- ScZr2Al (space group P4/mmm), Hf substituting for Zr, 1 in 16: HISS density of states within about 0.4 eV of the Fermi level 0.842 states/eV per atom
- ZnAl5S8 (space group F-43m), Se atom occupying a S lattice site (next to 3 Al and 1 Zn), 1 in every 32 substituted: rMS-RPBEl (remark: doubtful) density of states within about 0.4 eV of the Fermi level 0.159 states/eV per atom
- Ba2UNiO6 (space group Fm-3m): HSE06 bulk modulus 123 GPa
- VTaCSe2, Br substituting for Se (next to 3 Ta) in a sheet, 12.5% Br: GAM (remark: doubtful) work function 4.2 eV
- alpha-Gd2NCl3, neutral vacancy on the N sublattice, pure-element reservoirs, 24-atom supercell: SevenNet-l3i5 (machine-learned potential) formation energy 4.5 eV
- AgCuIn4 (space group Cccm), neutral In antisite on the Ag site, 36-atom simulation cell: PBEsol density of states within about 0.4 eV of the Fermi level 0.363 states/eV per atom
- Ti3W2Zn, (110) surface slab, thickness of about 9 Å, with substitution of the outermost Ti by Hf: r²SCAN work function 4.5 eV
- MgHf4InN2 (space group P-6m2), (11-20) face, 8.0 Å thick: r²SCAN surface energy 1.9 J/m²